potassium magnesium hydride K$_{4}$MgH$_{6}$ (#128) | r2SCAN shifted to the HSE06 gap | direct absorption onset at α = 1 μm⁻¹: 4.08 eV | computed energy difference ΔE (absorption onset minus band gap): 0.68 eV | direct absorption onset at α = 10 μm⁻¹: 4.84 eV | direct-transition absorption coefficient α(589 nm): 0.00 per μm | theoretical maximum power conversion efficiency of a 0.5 μm thick solar cell from direct absorption: 0.1 %
rubidium thallium tin fluoride RbTlSnF$_{6}$ (#163) | r2SCAN shifted to the HSE06 gap | direct absorption onset at α = 1 μm⁻¹: 5.29 eV | computed energy difference ΔE (absorption onset minus band gap): 0.10 eV | direct absorption onset at α = 10 μm⁻¹: 5.43 eV | direct-transition absorption coefficient α(589 nm): 0.00 per μm | theoretical maximum power conversion efficiency of a 0.5 μm thick solar cell from direct absorption: 0.0 %